Simulation summary

1. C$_{2}$HgN$_{2}$ (I-42d), at a pressure of 1 GPa: r²SCAN+rVV10 calculated direct gap E$_{g}$,dir 5.088 eV